Calculated properties

* isolated neutral V–Mn atom pair, lowest state found, referenced to the free atoms: scalar-relativistic LDA (remark: not checked against measurements) pair interaction energy at an interatomic distance of 0.2 Å 10675.6 eV, pair interaction energy at an interatomic distance of 0.25 Å 6539.4 eV, pair interaction energy at an interatomic distance of 0.3 Å 4179.0 eV, pair interaction energy at an interatomic distance of 0.35 Å 2798.9 eV, pair interaction energy at an interatomic distance of 0.4 Å 1962.9 eV, pair interaction energy at an interatomic distance of 0.45 Å 1429.4 eV